DFT results

crystal  space group  theory  result
NbWTe4  Pmn21, No. 31  GGA-PBE  DOS within ~0.4 eV of E_F 0.368 states/eV per atom
Pt5Co3Al8  Pmmm  GGA-PBEsol  DOS within ~0.4 eV of E_F 0.442 states/eV per atom; spin polarization P close to the Fermi level -5.65 %; maximum spin magnetic moment on a single atom 0.782 μB